According to an optimally tuned hybrid (PBE-based), Sc$_3$Ga$_5$O$_{12}$ (space group P2$_1$) has a tuned short-range Fock exchange fraction α of 27.1 % and a Wannier function spread (tuning orbital) of 1.04 Å². At the an optimally tuned hybrid (PBE-based) level, MgHgO$_2$ (space group P6$_3$/mmc) shows a tuned short-range Fock exchange fraction α of 25.9 % and a Wannier function spread (tuning orbital) of 0.93 Å². According to an optimally tuned hybrid (PBE-based), zircon-type ScAsO$_4$ has a tuned short-range Fock exchange fraction α of 28.7 % and a Wannier function spread (tuning orbital) of 0.94 Å². According to an optimally tuned hybrid (PBE-based), LiScIn2F6 (space group Fm-3m) has a tuned short-range Fock exchange fraction α of 58.6 % and a Wannier function spread (tuning orbital) of 1.98 Å². According to an optimally tuned hybrid (PBE-based), CuPt-ordered GaAlAs$_2$ has a tuned short-range Fock exchange fraction α of 30.6 % and a Wannier function spread (tuning orbital) of 3.02 Å². According to an optimally tuned hybrid (PBE-based), CaIn$_2$N$_2$ (space group P6$_3$/mmc) has a tuned short-range Fock exchange fraction α of 14.3 % and a Wannier function spread (tuning orbital) of 2.21 Å². According to an optimally tuned hybrid (PBE-based), melilite-type Sr$_2$ZnSi$_2$O$_7$ has a tuned short-range Fock exchange fraction α of 34.6 % and a Wannier function spread (tuning orbital) of 1.04 Å². At the an optimally tuned hybrid (PBE-based) level, anti-CdCl2-type Cs$_2$O shows a tuned short-range Fock exchange fraction α of 14.7 % and a Wannier function spread (tuning orbital) of 2.45 Å².